Calculated properties

With DD-r²SCAN + one-dimensional multiphonon theory with HSE06 coupling, we obtain for interstitial Hf in monoclinic HfO2 [P21/c] (net spin 1 μB at charge +1 and 0 μB at charge 0, in a metastable form at charge +1) (remark: near or past the s-wave limit, so it only shows fast capture; depends on where the coupling is taken; such values missed their lab check badly, and real capture can be far faster) an electron capture cross section by direct multiphonon emission at 300 K for the defect in charge state +1 of 5.9e-15 cm².
Calculations on Mg on Si's site next to a vacancy of C in 4H-SiC [P63mc] (on the hexagonal site of C and the quasi-cubic site of Si, net spin 0 μB at charge 0 and 1 μB at charge -1) with r²SCAN + one-dimensional multiphonon theory with HSE06 coupling (remark: other routes probably dominate; such values missed their lab check badly, and real capture can be far faster) yield a direct multiphonon-emission cross section for valence-band hole capture at 300 K, q = -1 of 2.7e-22 cm².